Calculated properties

crystal	symmetry	case	theory	result
SrHg2Si2	Imm2, no. 44	-1.2% biaxial strain in the (001) plane	DFT (PBE)	density of states within about 0.2 eV of the Fermi energy 0.298 states/eV per atom; E(ε) − E(0) 2.119 meV/atom; ⟨σ_∥⟩ (tension positive) -1.150 GPa
HfSnNbS6	P3m1, no. 156	-	PBE+D3(BJ)	average volume per atom 20.7 A^3/atom
GaBC	P-6m2	-	DFT (PBE)	formation enthalpy 0.24 eV atom⁻¹
ordered GaP0.8As0.2	R3m, no. 160	-	SevenNet-l3i5 (machine-learned potential)	formation enthalpy -0.40 eV atom⁻¹